| Crystal | Theory | Remark | Energy change of the surface reaction, each species adsorbed on its own [eV] |
|---|---|---|---|
| reaction RuCp2* → Ru(cyclo[CCHCHCHCH])(Cp)* + H* on Ru(0001) | r²SCAN+rVV10//rev-vdW-DF2 | this method puts whole depositions too far uphill | -2.57 |